When a Ga atom (bonded to 4 O; 2.68 Å from the defect) at an O vacancy holding two H (charge 0; as two H on metals; the missing O was bonded to 2 Ga and 1 Zn; nearest metals Zn at 1.7 Å, Ga at 2.0 Å, Ga at 2.7 Å, Zn at 2.8 Å and Zn at 3.5 Å) in a-InGaZnO4 at a low density of 5.24 g/cm³ is calculated with LAK on r2SCAN geometries (remark: such values missed their lab check; a learned potential made the glass; includes a lasting rearrangement of the glass; the sign means little, as η is near 1), the nuclear quadrupole coupling constant C_Q of ⁷¹Ga is 29.1 MHz.